DFT results

According to PBEsol, Zr4NO in I41md (-2% uniaxial strain along [001]) has a calculated energy gap of 0.00 eV.

According to PBEsol, HfTi$_2$Cr$_2$N$_5$ in R$\bar{3}$m (remark: not the ground state) has a total magnetic moment per atom of 0.38 Bohr magnetons per atom.